{"formula": "Cs₂TcBr₄I₂", "sg": "I4/mmm, tetragonal", "case": "neutral vacant Tc site, periodic cell with 36 atoms", "xc": "HSE06", "remark": "doubtful: the run may have ended in a false, metastable or unconverged electronic or spin state", "density of states within about 0.4 eV of the Fermi level [states/eV per atom]": 0.425}
{"formula": "TiVInC", "sg": "P6₃mc, hexagonal", "case": "neutral vacant In site, periodic cell with 32 atoms", "xc": "r2SCAN", "mean outward shift of the defect site's first shell of neighbours [Å]": 0.000, "largest shift of a host atom [Å]": 0.027}
{"formula": "MgTiAuAg", "sg": "F4̄3m, cubic", "xc": "EAM (force field)", "bulk modulus [GPa]": 113}
{"formula": "ZrTiN₂", "sg": "P3̄m1, trigonal", "case": "neutral vacant Ti site, 32-atom supercell, referenced to the pure elements", "xc": "MACE-MPA-0 (machine-learned potential)", "defect formation energy [eV]": 4.41}
{"formula": "monoclinic ZrO2", "sg": "P21/c", "case": "Ni substituting for Zr, 1 in 8", "xc": "HSE06", "lattice constant a [Å]": 5.120, "lattice constant b [Å]": 5.091, "lattice constant c [Å]": 5.312, "mean distance from the doped site to its 7 nearest neighbours [Å]": 2.081, "change in volume per atom [%]": -2.637}
{"formula": "Pb4Sn2Se5Te", "sg": "P3m1", "case": "Na substituting for Pb (site 1 of 4), 1 in 12", "xc": "r2SCAN+rVV10", "calculated widest gap near the Fermi level [eV]": 0.396, "calculated gap between filled and empty levels [eV]": 0.000}
{"formula": "MgZn₇O₈", "sg": "C2, monoclinic", "case": "neutral vacant Zn site (site 4 of 4), periodic cell with 32 atoms", "xc": "r2SCAN+D3(BJ)-ATM", "calculated widest gap near the Fermi level [eV]": 1.616, "calculated gap between filled and empty levels [eV]": 0.000}
{"formula": "Ag₅InSn₂", "sg": "I4/mmm, tetragonal", "case": "Si-on-In substitution, on 1 of 4 sublattice sites", "xc": "PBEsol", "density of states within about 0.4 eV of the Fermi level [states/eV per atom]": 0.316}
{"formula": "Mg₄Pt₂Ga₃", "case": "slab model of the (100) surface, roughly 14 angstroms thick, using the ordered phase's crystallographic axes, outermost magnesium atoms replaced by indium", "xc": "HSE06", "calculated band gap [eV]": 0.00}
{"formula": "AuSn₄Sb", "sg": "C2/c, monoclinic", "xc": "HSE06", "density of states within about 0.4 eV of the Fermi level [states/eV per atom]": 0.421}
{"formula": "Pd₉Cu₂Bi", "sg": "P4/mmm, tetragonal", "case": "Pt-on-Pd substitution (site 2 of 4), on 1 of 18 sublattice sites", "xc": "PBEsol", "density of states within about 0.4 eV of the Fermi level [states/eV per atom]": 0.847}
{"formula": "Zr₃Ir₂PdAl₃", "case": "slab model of the (101̄0) surface, roughly 12 angstroms thick, using the ordered phase's crystallographic axes, outermost zirconium atoms replaced by hafnium", "xc": "r2SCAN", "work function [eV]": 4.18}